DFT results

## BiTaO4 (space group P-1)
an optimally tuned hybrid (PBE-based) results
tuned amount of Fock exchange in the short range: 21.2 %
spread of the WF selected for tuning: 1.14 Å²

## CdZnGa3As3S2 (space group No. 31)
DFT (r2SCAN) results
shear modulus: 36 GPa
tensile modulus: 93 GPa

## Al20Si4P15 (space group Pmma), wavelength: 555, thickness: 200
r²SCAN, from the optical spectrum results
plasma frequency of the Drude term: 2.52 eV

## BN (boron nitride) (space group No. 216)
DFT (LDA) results
shear modulus: 404 GPa
tensile modulus: 908 GPa
lab value: shear modulus 405 GPa (cubic, polycrystal, 298 K, binderless sintered, grain size 2-12 um), Young's modulus 890 GPa (cubic, polycrystal, sintered single-phase compact)

## Ba2MgB2N4 (space group No. 122)
DFT (PBEsol) results
mass density: 4.15 g/cm3
energy relative to competing phases: 79 meV/atom

## beta-In2Se3 (space group R-3m)
r²SCAN+rVV10 results
formation energy: -0.6 eV per atom
lab value: In2Se3 (hexagonal): formation enthalpy -343 kJ/mol

## Ho6ReO12 (space group R-3)
DFT (r2SCAN) results
mass density: 9.03 g/cm3
energy relative to competing phases: -13 meV/atom

## β-gallium selenide (space group No. 194)
HSE06+D3 results
formation energy: -0.7 eV per atom
lab value: GaSe (phase not stated): formation enthalpy -35 kcal/mol (298 K, combustion calorimetry)

## BiZr3Te2 (space group P-62m)
DFT (r2SCAN) results
magnetic moment: 0.0 μB/atom

## Hf3C2N (space group P-3m1), (01-13) surface
DFT (r2SCAN) results
surface energy σ: 2.2 J/m^2

## SrPbNdCoTi2O9 (space group No. 158), element: O, hole: whole
r²SCAN, with a whole hole results
energy of the first inflection in the oxygen K-edge XANES in the full core-hole (FCH) approximation: 530.1 eV
O K-edge first-peak energy with a full core hole: 530.6 eV
O K-edge XANES first-peak cross section (full core hole): 0.818 Mb
position of the most intense feature in the oxygen K-edge spectrum calculated with a full 1s hole: 533.4 eV

## PbIn4Te3 (space group I4/mcm)
r²SCAN+rVV10 results
average volume per atom: 31 Å³/atom

## InSnGeAs (space group R3m), (01-18) surface
r²SCAN+rVV10 results
surface energy σ: 0.8 J/m^2

## ordered CaMg1.5Zn0.5P2 (space group No. 164)
r²SCANh results
magnetic moment: 0.0 μB/atom

## Ni2CrWO8(210) (space group No. 59)
DFT (r2SCAN) results
surface energy σ: 0.6 J/m^2

## ScZrN2 (space group R-3m)
DFT (r2SCAN) results
average volume per atom: 12 Å³/atom

## Cu2GeO3 (space group C2/c)
hybrid DFT (HSE06) results
magnetic moment: 0.0 μB/atom

## double perovskite Cs2AgInF6 (space group No. 225)
hybrid DFT (HSE06) results
calculated direct band gap: 4.14 eV

## Ba9La2Ti12O36(10-10) (space group No. 156)
DFT (r2SCAN) results
remark: may be polar
surface energy σ: 1.5 J/m^2

## Pb3SbTe2(01-12) (space group No. 164)
r²SCAN+rVV10 results
surface energy σ: 0.3 J/m^2

## Ag3PS4 (silver thiophosphate) (space group No. 8), (010) facet
r²SCAN+rVV10 results
surface energy σ: 0.5 J/m^2

## ZnBe2O3 (space group Cmc21)
hybrid DFT (HSE06) results
calculated direct band gap: 5.78 eV
mass density: 4.44 g/cm3
energy relative to competing phases: 27 meV/atom

## K2Au3 (space group Immm), (112) surface
DFT (PBEsol) results
E_vac − EF: 2.9 eV

## WRe(113) (space group No. 129)
DFT (PBEsol) results
surface energy σ: 3.6 J/m^2